r²SCAN+rVV10 gives a surface Ni atom (bonded to 6 Al and 4 Ni, and to C of the adsorbate; level with the adsorbate-free surface's top heavy atom) beside intact adsorbed hexafluoroacetylacetone (enol) on clean NiAl(110) (θ = 1.08 nm⁻²) a smallest bond length d(Ni–Al) of 2.45 Å, a largest bond length d(Ni–Al) of 2.56 Å, a d_min(Ni–Ni) of 2.85 Å, a longest Ni–Ni bond length of 2.99 Å and a length of the Ni-C bond to the adsorbed species of 2.01 Å.
r²SCAN+rVV10 gives the etch step *MoCl3 + *Cl → MoCl4(g) (the Mo is an adatom, and takes Cl from the terrace) on Mo(110) at a terrace loading of 5.4 Cl/nm² (1.12 nm² surface cell) (remark: the open-shell product is less sure) a ΔE_ZPE for the reaction to the separated products of -0.03 eV.
RPBE + transition-state theory with r²SCAN vibrations predicts that hexagonal Al₃Y [P6₃/mmc, #194] (off-stoichiometric, +0.2 at.% Y) (remark: the same calculation in r2SCAN missed its lab check on diffusion in compounds; a lower path may exist) has an Ea(Df.u., ∥ c, 300 °C) for net transport of whole formula units, non-tracer of 1.57 eV, a log10 Dc of whole formula units (Dc in cm²/s, net transport along c, not tracer) at 100 °C of -24.0, a log10 Dc of whole formula units (Dc in cm²/s, net transport along c, not tracer) at 300 °C of -16.5 and a log10 Dc of whole formula units (Dc in cm²/s, net transport along c, not tracer) at 400 °C of -14.4.
r²SCAN on r²SCAN+rVV10 geometries gives N in place of O at the 180° domain wall on (100) in polar orthorhombic (Pca21) HfO2 (with the tetragonal pattern kept and the polar layers in register, charge -1, defect at (0.25, 0.75, 0.25) of the non-polar parent's cell, 3-fold O site, one defect per 51 Å² of wall) (remark: not checked against measurements; uncorrected for its images' field, which can attract the wall) a magnitude of the defect energy difference between the two domains of 0.002 eV.
G₀W₀@r²SCAN + r²SCAN+rVV10 relaxation energies gives a Ti_{Mo} center in 2H-molybdenum disulphide [P6₃/mmc, #194] (remark: not converged with the cell's size; less sure for a partly filled d or f shell; not checked against measurements) a charge-state transition level (0/-) referenced to the VBM of 0.33 eV.
rev-vdW-DF2//r²SCAN+rVV10 gives a neutral In atom on Al's site in clean AlN(0001) (2×2) Al-adatom surface (1.00 nm² supercell) (remark: r2SCAN+rVV10 missed its lab check) a segregation energy from the fifth atomic layer to an adatom's place (negative if favourable) of -3.84 eV, a segregation energy from the fifth atomic layer to the top atomic layer (a site that bears an adatom) (negative if favourable) of -1.89 eV, a segregation energy from the fifth atomic layer to the top atomic layer (a threefold site) (negative if favourable) of -1.87 eV and a segregation energy from the fifth atomic layer to the third atomic layer (negative if favourable) of -0.09 eV.
transition-state theory on rev-vdW-DF2//r²SCAN+rVV10 gives the reaction O-H* + MoCl5 → O-MoCl4* + HCl at a full inhibitor layer of butanethiol (bound by BuSH + OH* → C4H9S* + H2O; 2.7 per nm²) on OH-terminated amorphous TiO₂ (4.1 OH nm⁻²) (1.46 nm² supercell, gas pressure 10 Pa) (remark: not checked against measurements; a lower path may exist; an unconfirmed saddle; one patch of a glass that a learned potential made; with estimated vibrations) a lg(k/s⁻¹) for the reaction starting from the adsorbed state, 400 °C of 2.4.
r²SCAN+rVV10 gives Al- and Nb-codoped o-HfO₂ (Pca2₁), Al at 3.12% and Nb at 3.12% of the cation sublattice (mechanically free, single Hf₃₀AlNbO₆₄ SQS, monodomain, long axis as 1, polarization as 3, sign of P taken from the fluorite reference) (remark: not checked against measurements) a piezoelectric coefficient d33 of -2.0 pm/V, a piezoelectric coefficient d31 of -4.0 pm/V, a piezoelectric coefficient d32 of -1.9 pm/V, a piezoelectric coefficient d15 of -3.5 pm/V, a piezoelectric coefficient d24 of 6.9 pm/V and a d33,f piezo coefficient of a clamped thin film (c-axis direction) of -3.67 pm/V.
DFT-r2SCAN predicts that boron at the coherent interface between Ir(111) and Ru(0001) (occupying the Ir lattice site 4.1 Å from the boundary plane, 0.77 nm² of interface per impurity atom, 1:1 surface cell coincidence, in-plane misorientation 0°, Ru slab strained by 0.5% and 0.5%) (remark: not checked against measurements; an idealized interface, with no sites tried inside the Ru; the solute relaxes over 1 Å off that site) has a segregation energy relative to an interstitial site in bulk Ir (negative = favorable segregation) of 0.63 eV.
rev-vdW-DF2 predicts that the adsorption system BH₂OC(CF₃)(CHC(CF₃)(O)) on rhodium (111) (remark: a bond is so stretched that an adsorbate may be little more than its pieces; some starts fell apart, so it may be short-lived) has a shortest interfacial B–Rh bond, adsorbate B to surface Rh of 2.09 Å, a shortest interfacial H–Rh bond, adsorbate H to surface Rh of 1.62 Å, a shortest interfacial C–Rh bond, adsorbate C to surface Rh of 2.07 Å, a shortest interfacial O–Rh bond, adsorbate O to surface Rh of 2.17 Å, an intramolecular B–H bond length of the adsorbed species of 1.36 Å and an intramolecular B–O bond length of the adsorbed species of 1.42 Å.
r²SCAN-D4//ωB97X-D3(BJ) predicts that the gas-phase abstraction Ru(cymene)(tmm) + H → Ru(cyclo[C(CH(CH3)2)CHCHC(CH2)CHCH])(tmm) + H2 (cymene: p-cymene, tmm: trimethylenemethane) (remark: the same calculation in ωB97M-V missed its lab check on activation energies) has an enthalpic barrier at 298 K from infinitely separated reactants along the doublet reaction path of -9.3 kJ/mol.
vdW-DF2 predicts that Mn(EtCp)2 adsorbed on bare Cu(111) (coverage 0.67 per nm², intact) (remark: the same calculation in r2SCAN+rVV10 missed its lab check) has an Ead (negative values indicate attraction to the surface) of -0.90 eV.